First-principles data

formula & symmetry & theory & result \\
\hline
V3Au & Cmmm & DFT-r2SCAN & resistivity times mean free path along worst axis 24.4 ×10⁻¹⁶ Ω m² \\
TiNbZnIn & #47 & DFT-r2SCAN & resistivity times mean free path along worst axis 20.1 ×10⁻¹⁶ Ω m² \\
La$_{2}$Pt$_{6}$Sn & #12 & DFT-r2SCAN & resistivity times mean free path along worst axis 28.0 ×10⁻¹⁶ Ω m² \\
C36 Laves phase TiCo$_{2}$ & - & DFT-r2SCAN & resistivity times mean free path along worst axis 18.7 ×10⁻¹⁶ Ω m²; spin polarisation of current 43 % \\
TlMn$_{3}$Br$_{8}$ & #166 & r2SCAN+U+rVV10 & resistivity times mean free path along worst axis 192 ×10⁻¹⁶ Ω m²; spin polarisation of current 11 % \\
CaFeZr2N4 & Cmcm & DFT-r2SCAN & resistivity times mean free path along worst axis 65.0 ×10⁻¹⁶ Ω m² \\
RuPd$_{12}$Pt$_{3}$ & #123 & DFT-r2SCAN & resistivity times mean free path along worst axis 10.2 ×10⁻¹⁶ Ω m²; spin polarisation of current 33 % \\
Y$_{2}$Al$_{3}$Si & #25 & DFT-r2SCAN & resistivity times mean free path along worst axis 29.4 ×10⁻¹⁶ Ω m² \\
Ti5WMn6 & Cmmm & DFT-r2SCAN & resistivity times mean free path along worst axis 10.7 ×10⁻¹⁶ Ω m²; spin polarisation of current -31 % \\
ZrTaCo$_{2}$Ir$_{2}$Zn$_{2}$ & #115 & DFT-r2SCAN & resistivity times mean free path along worst axis 20.2 ×10⁻¹⁶ Ω m² \\
SrCu$_{5}$In & #119 & DFT-r2SCAN & resistivity times mean free path along worst axis 17.4 ×10⁻¹⁶ Ω m² \\
BaCaIr$_{2}$N$_{2}$ & #115 & DFT-r2SCAN & resistivity times mean free path along worst axis 147 ×10⁻¹⁶ Ω m² \\
SrRh$_{6}$Sn$_{3}$Si & #187 & DFT-r2SCAN & resistivity times mean free path along worst axis 25.2 ×10⁻¹⁶ Ω m² \\
BiMnRuO$_{6}$ & #102 & r2SCAN+U & resistivity times mean free path along worst axis 195 ×10⁻¹⁶ Ω m²; spin polarisation of current -5 % \\
SrPdSnSi$_{2}$ & #107 & DFT-r2SCAN & resistivity times mean free path along worst axis 23.5 ×10⁻¹⁶ Ω m² \\
La2Pd3AgZn4 & P-4m2 & DFT-r2SCAN & resistivity times mean free path along worst axis 21.5 ×10⁻¹⁶ Ω m² \\
Mn$_{4}$O$_{7}$F & #7 & r2SCAN+U & resistivity times mean free path along worst axis 329 ×10⁻¹⁶ Ω m²; spin polarisation of current 100 % \\
YMgRh$_{4}$Al$_{2}$ & #123 & DFT-r2SCAN & resistivity times mean free path along worst axis 22.8 ×10⁻¹⁶ Ω m² \\
Fe3GaB & C2/m & DFT-r2SCAN & resistivity times mean free path along worst axis 29.7 ×10⁻¹⁶ Ω m² \\
Mg3Rh4Bi & R-3m & DFT-r2SCAN & resistivity times mean free path along worst axis 22.5 ×10⁻¹⁶ Ω m² \\
Y$_{3}$Mg$_{3}$CuAg$_{2}$ & #189 & DFT-r2SCAN & resistivity times mean free path along worst axis 22.8 ×10⁻¹⁶ Ω m² \\
Cu$_{2}$RhSn & #123 & DFT-r2SCAN & resistivity times mean free path along worst axis 13.0 ×10⁻¹⁶ Ω m² \\
MgIrPdZn & Pmmm & DFT-r2SCAN & resistivity times mean free path along worst axis 18.5 ×10⁻¹⁶ Ω m² \\
Mg$_{4}$TiRh$_{5}$ & #123 & DFT-r2SCAN & resistivity times mean free path along worst axis 14.3 ×10⁻¹⁶ Ω m² \\
Zr$_{5}$AlSn$_{3}$ & #193 & DFT-r2SCAN & resistivity times mean free path along worst axis 36.6 ×10⁻¹⁶ Ω m² \\
PdVTe2 & Pmna & r2SCAN+rVV10 & resistivity times mean free path along worst axis 112 ×10⁻¹⁶ Ω m² \\
TiCo$_{3}$Ir$_{2}$Al$_{2}$ & #115 & DFT-r2SCAN & resistivity times mean free path along worst axis 39.1 ×10⁻¹⁶ Ω m²; spin polarisation of current 84 % \\
Hf$_{4}$TlInC$_{2}$ & #187 & DFT-r2SCAN & resistivity times mean free path along worst axis 84.4 ×10⁻¹⁶ Ω m² \\
Fe$_{4}$Ni$_{3}$Pt & #51 & DFT-r2SCAN & resistivity times mean free path along worst axis 11.8 ×10⁻¹⁶ Ω m²; spin polarisation of current 59 % \\
SrMgRhZn$_{2}$ & #123 & DFT-r2SCAN & resistivity times mean free path along worst axis 18.4 ×10⁻¹⁶ Ω m² \\
Cs$_{2}$OsP$_{2}$ & #72 & r2SCAN+rVV10 & resistivity times mean free path along worst axis 293 ×10⁻¹⁶ Ω m² \\
Ca$_{5}$Mg$_{4}$In & #123 & DFT-r2SCAN & resistivity times mean free path along worst axis 15.4 ×10⁻¹⁶ Ω m² \\